Simulation summary

Within r2SCAN+rVV10, Cu(111) covered with two pseudomorphic monolayers of Ni (remark: the added element's arrangement is assumed) is found to have a work function of 4.86 eV.